Simulation summary

Calculations on a (100)-oriented K2Si2S5 surface (C2/c, no. 15) with r2SCAN+rVV10 yield an ionization energy of 5.83 eV.
Calculations on a (10-10)-oriented low-pressure magnesium boron nitride surface with DFT-r2SCAN yield an ionization energy of 3.78 eV.
With DFT-r2SCAN, we obtain for a (110)-oriented In2SiO5 surface (Pnnm, no. 58) an ionization energy of 6.98 eV.
With DFT-r2SCAN, we obtain for a (100)-oriented Li2SiS3 surface (Cmc2_1, no. 36) an ionization energy of 6.13 eV.
Calculations on a (10-10)-oriented tellurium-I surface with r2SCAN+rVV10 yield an ionization energy of 4.93 eV. When Te (P3121) is measured, the ionisation energy is 4.9 eV (photoemission threshold).
Calculations on a (102)-oriented MgGa2GeN4 surface (I-42m, no. 121) with r2SCAN+rVV10 yield an ionization energy of 5.30 eV.
Calculations on the (110) surface of CdIn2GeN4 (Pmn21) with DFT-r2SCAN yield an ionization energy of 5.25 eV.
With DFT-r2SCAN, we obtain for a (100)-oriented TbTiO3F surface (C2/m, no. 12) (remark: 4f levels left out) an ionization energy of 7.78 eV.
With DFT-r2SCAN, we obtain for a (10-14)-oriented dolomite calcium magnesium carbonate surface an ionization energy of 6.61 eV.
With r2SCAN+rVV10, we obtain for a (100)-oriented Sc2GeTe4 surface (C2/m, no. 12) an ionization energy of 4.95 eV.
Calculations on the (011) surface of Ba2GeTe2Se2 (P21/m) with r2SCAN+rVV10 yield an ionization energy of 4.74 eV.
Calculations on a (112)-oriented Ga2SiTe surface (P-4m2, no. 115) with DFT-r2SCAN yield an ionization energy of 5.11 eV.